Simulation summary

Q: What does HSE06 ΔSCF on r2SCAN geometries give for an O atom (neighbours In at 2.05 Å (which has 6 O), In at 2.14 Å (6 O), In at 2.24 Å (7 O), In at 2.57 Å (6 O)) in amorphous In2O3 (defect-free, quenched sample 6) (remark: not checked against measurements; a learned potential made the glass)?
A: The E_B(O 1s) − ⟨E_B(O 1s, defect-free film)⟩ is -0.50 eV.

Task: estimate the r²SCAN result for a Zn atom (bonded to 4 O; 3.51 Å from the defect) at an O vacancy with one H 3.8 Å away (charge -1; as H on metal; the missing O was bonded to 2 Ga and 1 Zn; the metals nearest to the vacant site are Zn at 1.7 Å, Ga at 1.8 Å, Zn at 2.1 Å, Zn at 2.4 Å and Zn at 2.8 Å) in non-crystalline Ga-Zn oxide of metal composition Ga:Zn = 1:2 (remark: such values missed their lab check; a learned potential made the glass; metals trap two of the electrons, and in HSE06 such forms are almost never as stable as charge +1).
Answer: ⁶⁷Zn NQCC (C_Q) -23.2 MHz and quadrupolar asymmetry parameter η_Q 0.80

Task: estimate the r²SCAN result for interstitial N at the coincidence interface of Si-terminated CoSi2(111) with N-terminated wurtzite AlN(000-1) (solute coverage 1 atom per 1.10 nm², 9:13 coincidence cell, 13.9° rotation, AlN strained 0.7% and 0.7%) (remark: not checked against measurements; an idealized interface, with no sites tried inside the AlN; the conductor would break within itself first).
Answer: free-surface segregation energy from its most stable form, which pushes one Co off its site into an interstice, in bulk CoSi2 (negative if bound) (solute on the CoSi2 fracture surface) -1.43 eV

Task: estimate the r2SCAN-D4//ωB97X-D3(BJ) result for the post-reaction complex for the gas-phase ligand metathesis WOF₄ + SiCl(CH₃)₃ → WOClF₃ + SiF(CH₃)₃ (2S+1 = 1) (remark: not checked against measurements).
Answer: 298 K enthalpy referenced to the isolated reactants -70.8 kJ/mol

Task: estimate the HSE06 result for an I_{As} center in cubic ordered Ga₀.₈₇₅Al₀.₁₂₅As (F4̄3m, no. 216) (ordered alloy, 16e site, first shell of 1 Al and 3 Ga atoms, mean neighbour distance 2.45 Å).
Answer: d_min(I–Al), q = +2 2.76 Å, off-centre displacement of the I atom at charge +2 0.03 Å, d_min(I–Al), q = 0 2.72 Å and off-centre displacement of the I atom at charge 0 0.21 Å

Q: What does DD-r2SCAN give for vanadium (V, which isn't a vacancy) on Ge's site in rutile GeO2 (P42/mnm) (net spin 0 μB at charge +1 and 1 μB at charge 0)?
A: The ΔQ (+1/0) is 2.01 amu^½ Å and the max. atomic displacement, +1/0 is 0.11 Å.

Task: estimate the RPBE//r2SCAN+rVV10 result for Ru(0001) slab, initially bare, with I surface coverage of 11.9 atoms per square nanometre (0.76 nm^2 surface supercell) (remark: a rebuilt layer, which a real surface needn't reach; r2SCAN+rVV10 missed its lab check on level shifts).
Answer: Φ 5.54 eV and modification-induced work function change, ΔΦ 0.75 eV

Q: What does CCSD(T)//ωB97X-D3(BJ) give for the protolysis SiI₂(CH₃)(N(CH₃)₂) + HI → SiI₃N(CH₃)₂ + CH₄ (gas phase)?
A: The ΔH_r(T = 298 K) is -64.6 kJ/mol.

Q: What does r2SCAN+rVV10 give for one N2 molecule in vitreous As₂Se₃ (at the minimum-energy site of one simulation cell, centre 2.93 Å from the closest atom of the guest-free glass, closest contact N···Se = 3.33 Å) (remark: not checked against measurements; a learned potential made the glass)?
A: The energy of solution from the gas phase (negative if energetically favourable) is -0.16 eV and the zero-point vibrational energy (ZPVE) correction to the solution energy is 0.02 eV.

Q: What does r²SCAN give for Cu at the coherent interface of Ir(111) with Ru(0001) (one solute atom per 0.77 nm², matched at 1:1 surface cells, rotated by 0°, Ru strained by 0.5% and 0.5%) (remark: not checked against measurements; an idealized interface, with no sites tried inside the Ru; the conductor would break within itself first)?
A: The E_seg^FS (solute on the Ru fracture surface vs. substitutional in bulk Ir, negative if bound) is 0.04 eV.

Task: estimate the r2SCAN on r2SCAN+rVV10 geometries result for a Si atom (in ClH2Si; bonded to 2 H and Cl, and to N of the surface) of reacted SiH2Cl2 (split into ClH2Si (on N) and Cl (on Si)) on pristine β-Si₃N₄(101̄0) (areal coverage of 0.76 per square nanometer) (remark: other products may be lower).
Answer: ground-state q_Bader(Si) 2.80 e, final-state partial charge on Si from Bader analysis, including the charge of the core hole 2.24 e and adsorbate Bader electron gain in the core-hole state (overstates charge transfer) 0.35

Q: What does G0W0@ωB97X-D3(BJ)//ωB97X-D3(BJ) give for gaseous Co(CO)(NO)(N2) (name: carbonyl(dinitrogen)(nitrosyl)cobalt) (remark: not checked against measurements; spin-contaminated)?
A: The IE of occupied level 19, numbered from the top with degenerate levels merged is 20.4 eV, the IE of occupied level 20, numbered from the top with degenerate levels merged is 20.5 eV, the IE of occupied level 21, numbered from the top with degenerate levels merged is 22.0 eV, the IE of occupied level 22, numbered from the top with degenerate levels merged is 34.2 eV, the IE of occupied level 23, numbered from the top with degenerate levels merged is 35.2 eV and the IE of occupied level 24, numbered from the top with degenerate levels merged is 35.6 eV.

Task: estimate the HSE06 on r2SCAN geometries result for Cu substituting for Ga at the Ga-core 60° perfect dislocation in cubic GaAs (F4̄3m, no. 216) (Burgers vector 1/2⟨110⟩, line along ⟨110⟩, glide plane (111), core structure: glide set, with a 5/7 ring and a single period, one defect per 16.0 Å of line) (remark: the same calculation in r2SCAN missed its lab check in Si).
Answer: defect–dislocation interaction energy, attraction counted as positive, Fermi energy 0.17 eV above the valence band edge 1.53 eV and defect–dislocation interaction energy, attraction counted as positive, Fermi energy 1.08 eV above the valence band edge 0.75 eV

Q: What does r2SCAN+rVV10 give for rock-salt CaO with 8 Sr for Ca in 16 formula units (one quasi-random cell, stress-free) (remark: not checked against measurements)?
A: The mixing enthalpy at 0 K relative to 0.5 rock-salt CaO + 0.5 rock-salt SrO is 71.8 meV per formula unit.

Q: What does optB88-vdW//rev-vdW-DF2 give for the molybdenum film growth reaction MoI₄(g) + 4 BH₃(g) → Mo(s) + 4 BH₂I(g) + 2 H₂(g) (remark: this method missed its lab check, putting depositions too far uphill)?
A: The reaction energy (electronic) is -1.52 eV, the Gibbs free energy of reaction at 200 °C and 1 bar partial pressure of each gas is -2.18 eV, the Gibbs free energy of reaction at 300 °C and 1 bar partial pressure of each gas is -2.29 eV and the Gibbs free energy of reaction at 400 °C and 1 bar partial pressure of each gas is -2.40 eV.

Q: What does LAK on r2SCAN geometries give for an O atom (bonded to 2 In and 2 Zn; 3.26 Å from the defect) at an O vacancy (charge 0; the missing O was bonded to 2 In and 2 Zn; nearest metals Zn at 2.1 Å, Zn at 2.2 Å, In at 2.3 Å, In at 2.6 Å and Zn at 3.3 Å) in non-crystalline In-Zn oxide of metal composition In:Zn = 1:2 (remark: such values missed their lab check; a learned potential made the glass)?
A: The ¹⁷O quadrupole coupling constant (C_Q) is 1.03 MHz.